Within GGA-PBEsol, Cs2CdS2 in Ibam (-0.8% biaxial strain in the (010) plane) is found to have a lowest zone-center optical phonon frequency (negative if imaginary) of 41.21 cm^-1, an average high-frequency dielectric constant of 4.226 and an isotropically averaged refractive index n(λ → ∞) of 2.056. Within MACE-MPA-0+D3(BJ) (machine-learned potential), SnLi2K2Te4 in Fmm2, orthorhombic is found to have a lowest zone-center optical phonon frequency (negative if imaginary) of 46.11 cm^-1. Within PET-OMAD-S (machine-learned potential), SrCaPt3Zn in R3m (at 5 GPa) is found to have a lowest zone-center optical phonon frequency (negative if imaginary) of 79.95 cm^-1. ScPt2Pb in Fm-3m was studied in GGA-PBEsol, where its lowest zone-center optical phonon frequency (negative if imaginary) equals 50.81 cm^-1. Within r²SCAN, Al2Ga2NSb3 in R3m, rhombohedral is found to have a lowest zone-center optical phonon frequency (negative if imaginary) of -87.45 cm^-1. chlorotrifluoromethane in Cmc2_1, orthorhombic (under an applied pressure of 8 GPa) was studied in r2SCAN+D3(BJ), where its lowest zone-center optical phonon frequency (negative if imaginary) equals 67.76 cm^-1. germanium diselenide in I4_1/amd, tetragonal was studied in HISS, where its lowest zone-center optical phonon frequency (negative if imaginary) equals -114.5 cm^-1. Within vdW-DF, Sr2AuAs in Fm-3m (on the lattice of Ca2AuAs) is found to have a lowest zone-center optical phonon frequency (negative if imaginary) of 94.59 cm^-1. FeV2 in P-3m1, trigonal (under an applied pressure of 7.5 GPa) was studied in MACE-MPA-0 (machine-learned potential), where its lowest zone-center optical phonon frequency (negative if imaginary) equals 200.1 cm^-1. La3As2Sb in P-3m1, trigonal was studied in HSE, where its lowest zone-center optical phonon frequency (negative if imaginary) equals 75.96 cm^-1. Within Stillinger-Weber (force field), HgCdSTe in Cm, monoclinic (under +2.4% shear between [010] and [001]) is found to have a lowest zone-center optical phonon frequency (negative if imaginary) of 49.17 cm^-1. NbGa in Cmcm was studied in MACE-MPA-0 (machine-learned potential), where its lowest zone-center optical phonon frequency (negative if imaginary) equals 84.17 cm^-1.